Simulation summary

Q: What does r2SCAN meta-GGA give for F_i defect in amorphous In-Ga-Zn oxide, cation ratio In:Ga:Zn = 2:1:2 (fluoride-type F with bonds of 1.95 Å to Ga and of 1.95 and 2.25 Å to Zn, defect in the -1 state) (remark: a learned potential made the glass)?
A: The highest defect-mode frequency in the harmonic, fixed-host approximation is 471 cm⁻¹ and the Bader charge of that F is -0.79 e.

Q: What does ωB97X-D3(BJ) give for the gas-phase insertion Ti(N(CH3)2)2Cl2 + SiH2 → Ti(N(CH3)2)2(SiH2Cl)Cl?
A: The entropy of reaction at 298 K and 1 bar is -157.9 J/(mol K) and the zero-point vibrational energy contribution to the heat of reaction is 16.0 kJ/mol.

Q: What does HSE06 ΔSCF on r2SCAN+rVV10 geometries give for an F atom (bonded to Si; one of 2 alike) of intact adsorbed SiF4 on bare AlN(10-10) (coverage 1.08 per nm²) (remark: its lab check passed, but had no case like this; at best metastable, as a reacted form is lower; less sure, as electrons probably drifted into a level that the hole pulls down)?
A: The E_B(F 1s) (adsorbate-free surface E_vac = 0, calibrated to one experimental line) is 694.01 eV.

Task: estimate the DD-RSH-CAM result for the point defect H_N in hexagonal BN.
Answer: (+2/0) transition level above the valence band 2.09 eV, (+2/0) transition level below the conduction band 4.64 eV, (0/-1) acceptor level above the valence band 5.80 eV and (0/-1) acceptor level below the conduction band 0.93 eV

Task: estimate the rev-vdW-DF2 result for Rh(chd) adsorbed on Rh(211) (chd: 1,3-cyclohexadiene) (remark: this method missed its lab check).
Answer: formation energy (reference species: Rh(s), CH₄(g), H₂(g)) 4.07 eV

Q: What does r2SCAN meta-GGA give for an O atom (bonded to 2 In and 1 Ga; 3.35 Å from the defect) at interstitial H (charge +1; as a hydroxyl; nearest metals Ga at 2.3 Å, Ga at 2.4 Å, Ga at 2.6 Å, Zn at 2.7 Å and In at 2.7 Å) in amorphous indium gallium zinc oxide with an atomic ratio of In:Ga:Zn = 2:2:1 (remark: not checked against measurements; a learned potential made the glass; without the cell's charged background, about 0.2 eV higher per unit of positive charge; with the core hole its sign may differ)?
A: The initial-state chemical shift of the O 1s binding energy from its mean in the defect-free film is -0.28 eV and the O 1s binding energy shift in the initial-state approximation, relative to the same atom without the defect is 0.06 eV.

Task: estimate the PBE0-D3(BJ)//ωB97X-D3(BJ) result for dissociative electron capture by gaseous SiH₂(OH)₂ to give SiH(OH)₂⁻ and atomic hydrogen (remark: not checked against measurements).
Answer: E_th (thermochemical, 0 K) 2.81 eV

Q: What does r2SCAN + T-matrix and Boltzmann transport give for the point defect Hᵢ in beta-Ga₂O₃ (N_defect = 1e20 cm^-3, charge state +1, free-carrier scattering omitted) (remark: this method missed its lab check on dopants that give free carriers; the defect's scattering is probably a little low; the longest shear waves are probably too slow)?
A: The average inverse relaxation time for phonon-defect scattering at 1 THz (force-constant change ΔK only) is 0.071 ns⁻¹.